lithium gallium nitride (I4_1/amd) | PET-OMat-S+D3(BJ) (machine-learned potential) (remark: without LO-TO splitting) | maximum zone-center phonon frequency (no LO-TO splitting) 964 cm-1
LiCu3O2 (R-3m) | PBE (remark: without LO-TO splitting) | maximum zone-center phonon frequency (no LO-TO splitting) 680 cm-1